Computed values

At the r²SCAN+rVV10 level, the RuO2(110)–Ni(111) interface shows an interlayer distance at the interface of 1.28 angstrom.